{"formula": "Sn at the Σ = 5 (310)[001] symmetric tilt grain boundary in bcc Mo", "case": "sitting substitutionally on Mo positions, solute excess counted as 6.37 solute atoms per nm²", "xc": "r2SCAN meta-GGA", "remark": "the solute changed the boundary's structure", "shortest Sn-Mo distance [Å]": 2.89, "shortest Sn-Sn distance [Å]": 3.15, "Bader charge of the Sn solute [e]": -0.16, "expansion normal to the boundary, relative to the clean one [Å]": 0.27}